Q: What does r²SCAN+rVV10 give for MoS2 (monolayer) after 1:2 replacement of sulfur by oxygen (2.9 S nm⁻² replaced) (1.40 nm^2 surface supercell) (remark: a rebuilt layer, which a real surface needn't reach; from a provisional projection; this coverage is unstable against its neighbours, or a lower structure was missed)?
A: The mean O-Mo ICOHP (added O bonded to 3 Mo) is -3.74 eV and the mean O-Mo bond order ICOBI (added O bonded to 3 Mo) is 0.56.